DFT results

an O vacancy with added N near the interface of amorphous Al2O3 on ZnO(11-20), 0.5 Å into the amorphous Al2O3 from interface 1 / HSE06 (remark: one site in one model; one charge is only metastable; the glass itself may hold the carrier; the defect moves or rebonds away from this site; includes a wider rearrangement of the stack; this method missed its lab check) / ε(+4/+3) − E$_{VBM}$, ZnO -0.24 eV